rhombohedral Ag₅Cu₂ [#166], Zn incorporated on the Ag sublattice (site 1 of 3), 1/20 substitution
functional: GGA-PBEsol
remark: doubtful
DOS within ~0.4 eV of EF: 0.253 states/eV per atom

monoclinic Au₂Zn₂Al [#13], Ge incorporated on the Al sublattice, 1/6 substitution
functional: r2SCAN+SOC
DOS within ~0.4 eV of EF: 0.278 states/eV per atom

rhombohedral Sc₅Zr₃N₈ [#166]
functional: v2-sregTM
DOS within ~0.4 eV of EF: 0.204 states/eV per atom

BaMn2Bi2 [I4/mmm], Sb substituting for Bi, 1 in 10
functional: GGA-PBEsol
remark: not the ground state; doubtful: it relaxed to a cell whose proportions differ from the given one's by over 8%
DOS within ~0.4 eV of EF: 0.830 states/eV per atom
spin polarisation near the Fermi level: -39.42 %
net magnetic moment of the simulation cell (spin only): 38.59 μ_B
highest spin moment of any atom: 3.810 μ_B

orthorhombic Ni₇Cu₅ [#25], Pt incorporated on the Ni sublattice (site 3 of 5), 1/21 substitution
functional: r2SCAN meta-GGA
DOS within ~0.4 eV of EF: 0.867 states/eV per atom
spin polarisation near the Fermi level: -61.23 %
net magnetic moment of the simulation cell (spin only): 11.99 μ_B
highest spin moment of any atom: 0.705 μ_B

tetragonal Ir₃Ni₄ [#139], Rh incorporated on the Ir sublattice (next to 8 Ir and 4 Ni), 1/15 substitution
functional: GGA-PBEsol
DOS within ~0.4 eV of EF: 1.555 states/eV per atom

hexagonal Ti₄GaGeN₂ [#187], Zn incorporated on the Ga sublattice, 1/4 substitution
functional: HSE06 hybrid DFT
DOS within ~0.4 eV of EF: 0.345 states/eV per atom

A15 Nb₃Ir, Bi incorporated on the Nb sublattice, 1/24 substitution
functional: DFT-LDA
DOS within ~0.4 eV of EF: 0.759 states/eV per atom